Simulation summary

Q: What does DFT-HSE06 give for Sr2PN3 (Cmce)?
A: The formation energy is -1.1 eV/atom.

Q: What does DFT-PBEsol give for LaPdO3 (R-3c)?
A: The formation energy is -2.0 eV/atom.